Computed values

DFT-HSE06 gives the (110) surface plane of tetragonal Fe2 Nb1 Ti3 (P4/mmm) (8.3 Å thick film) an electronic density of states near the Fermi level (within about 0.2 eV) of 0.643 states/eV per atom.
DFT-r2SCAN gives a neutral missing Mg atom in trigonal Cu1 Ir1 Mg3 Y3 Zn1 (P3) (supercell of 27 atoms) an avg. 1NN radial relaxation around the defect (+ outward, − inward) of -0.009 angstrom and a displacement d$_{max}$ of the most displaced host atom of 0.187 angstrom.
vdW-DF predicts that the (110) surface plane of monoclinic Ir1 Y8 Zn2 (C2/m) (9.6 Å thick film) (remark: doubtful: it includes the strain energy of another functional's geometry) has a surface energy σ of 1.14 J/m2.
DFT-PBEsol gives a thin (11$\bar{2}$0)-oriented layer of La1 Sc1 Se2 (around 12 Å in thickness, indices relative to the ordered structure's axes, outermost La exchanged for Lu) a mean distance to the closest neighbouring atom of 2.718 angstrom, a thickness d from the bottommost to the topmost atom of 10.08 angstrom and a substituent–host NN distance in the slab of 2.684 angstrom.
DFT (LDA) predicts that Ga substituting for Sn in tetragonal Cu2 Sn1 (P4/nmm) (substitution level 1/8) has an electronic density of states near the Fermi level (within about 0.4 eV) of 0.318 states/eV per atom.
DFT-PBEsol gives neutral antisite Mg on the Rh sublattice in hexagonal Al3 Mg2 Rh1 (P6$_{3}$/mmc) (supercell of 36 atoms) an electronic density of states near the Fermi level (within about 0.4 eV) of 0.358 states/eV per atom.
DFT-PBEsol gives tetragonal In1 Ru1 Sc1 (I4mm) a lowest zone-center optical phonon frequency (negative if imaginary) of 145.1 cm-1.
DFT-HSE06 gives the (110) surface plane of tetragonal Rh8 V1 (I4/mmm) (11.3 Å thick film) an electronic density of states near the Fermi level (within about 0.2 eV) of 0.898 states/eV per atom.
PBEsol+SOC gives the (001) surface plane of monoclinic Co1 Ni1 (C2/m) (3.8 Å thick film) a surface energy σ of 2.60 J/m2.
DFT-PBEsol gives the (100) surface plane of tetragonal Pb1 Se1 Sn4 Te4 (I4/mmm) (6.6 Å thick film) a surface energy σ of 0.49 J/m2.
DFT-r2SCAN gives Si substituting for Co in B2 TiCo (Pm-3m) (1 in 16) a substitution energy of -0.31 eV.
vdW-DF2 gives the (010) surface plane of monoclinic Bi2 O2 Sr2 Te3 (C2/m) (8.5 Å thick film) (remark: doubtful: it includes the strain energy of another functional's geometry) a surface energy σ of 0.48 J/m2.
DFT-HSE06 predicts that Mn substituting for Ni in tetragonal Mg1 Ni2 P2 (I4/mmm) (substitution level 1/10) (remark: doubtful: it includes the strain energy of another functional's geometry) has a substitution energy of 1.83 eV.
DFT-HSE06 predicts that neutral antisite Al on the Lu sublattice in rhombohedral Al1 Lu3 O6 (R$\bar{3}$) (relative to the pure elements, supercell of 40 atoms) (remark: doubtful: it includes the strain energy of another functional's geometry) has a defect formation energy of 2.75 eV.
DFT (LDA) predicts that a thin (10$\bar{1}$1)-oriented layer of In2 Ti3 (~8 Å thick ({411} of the parent cubic lattice), outermost In replaced by Al) has a work function of 4.15 eV.
DFT-PBEsol predicts that the (11-20) surface of CoPtNi2Si5 (P3m1) (7.5 Å film) has a work function of 4.89 eV.
DFT-HSE06 predicts that Bi substituting for Te (4-fold site) in triclinic scandium(III) telluride (P$\bar{1}$) (substitution level 1/18) has a substitution energy of 2.44 eV.
DFT-r2SCAN gives a thin (110)-oriented layer of Mg1 Zn2 Zr1 (approximately 12 Å thick) a work function of 4.37 eV.
DFT-PBEsol gives La2FeGe4 (Amm2) a lowest zone-center optical phonon frequency (negative if imaginary) of 79.51 cm-1.
DSH gives Cu substituting for Zn in monoclinic Na1 Rb1 S2 Zn1 (C2/c) (substitution level 1/6) (remark: doubtful) a theoretical maximum bandgap in the neighbourhood of the Fermi energy of 4.471 eV.
DFT-HSE06 gives the (100) surface plane of tetragonal As4 Ga1 In4 Sb1 (I$\bar{4}$m2) (4.3 Å thick film) a theoretical minimum vertical band gap of 1.319 eV.
DFT-r2SCAN gives Al substituting for Sn (5-fold site) in orthorhombic Rh4 Sn3 Sr2 Zn1 (C222) (substitution level 1/9) an electronic density of states near the Fermi level (within about 0.4 eV) of 0.425 states/eV per atom.
DFT-r2SCAN predicts that the (11$\bar{2}$0) surface plane of rhombohedral Ag2 Ga1 In1 Y4 (R$\bar{3}$m) (10.2 Å thick film) has a surface energy σ of 1.08 J/m2.
r2SCAN+SOC predicts that the (10$\bar{1}$1) surface plane of trigonal Bi1 F6 Fr2 (P$\bar{3}$m1) (7.6 Å thick film) has a theoretical band gap E$_{g}$ of 0.00 eV.
DFT-r2SCAN predicts that a neutral missing Pt atom (site 3 of 5) in trigonal Pt1 Se1 Te1 (P3m1) (relative to the pure elements, supercell of 45 atoms) (remark: doubtful: it includes the strain energy of another functional's geometry) has a defect formation energy of 2.14 eV.
DFT-HSE06 predicts that the (110) surface plane of cubic Au1 Ba2 P1 (Fm$\bar{3}$m) (11.0 Å thick film) has a mean distance to the closest neighbouring atom of 3.294 angstrom, a film thickness (nucleus to nucleus) of 8.549 angstrom and a smallest interatomic separation of 3.239 angstrom.
TM predicts that orthorhombic calcium iridate (Cmcm) has an electronic density of states near the Fermi level (within about 0.4 eV) of 0.529 states/eV per atom.
DFT-r2SCAN gives Au substituting for In in indium antimonide-I (substitution level 1/16) a substitution energy of 1.38 eV.
r2SCAN+D3(BJ)-ATM+SOC predicts that a neutral Sn interstitial in TaSn2S4Se2 (P-3m1) (36-atom cell, from the pure elements) (remark: doubtful: it includes the strain energy of another functional's geometry) has a defect formation energy of 0.77 eV.
DFT-PBEsol predicts that zinc-blende scandium nitride has a modulus of rigidity (Hill average) of 44.30 GPa, a Young's modulus E in the Hill approximation of 120.9 GPa, a C11 of 178.7 GPa, a C12 of 134.5 GPa, a C44 of 70.32 GPa and a Poisson's ratio (Voigt–Reuss–Hill average) of 0.365.
DFT-PBEsol gives hexagonal Ag1 Au3 (P6$_{3}$/mmc) an average volume per atom of 16.9 Å³/atom.
WC gives the (100) surface plane of tetragonal Sc4 Zr5 (I4/mmm) (9.5 Å thick film) (remark: doubtful: it includes the strain energy of another functional's geometry) a surface energy σ of 1.69 J/m2.